Simulation summary

LAK on r2SCAN geometries predicts that a Ga atom (bonded to 4 O; 3.68 Å from the defect) at interstitial H (charge -1; as H on metal; nearest metals Ga at 1.6 Å, Zn at 1.7 Å, In at 2.9 Å, Zn at 3.0 Å and Zn at 3.5 Å) in amorphous InGaZnO4 (remark: such values missed their lab check; a learned potential made the glass; usually not the lowest form at this charge; includes a lasting rearrangement of the glass) has a nuclear quadrupole coupling constant C_Q of ⁷¹Ga of -17.1 MHz.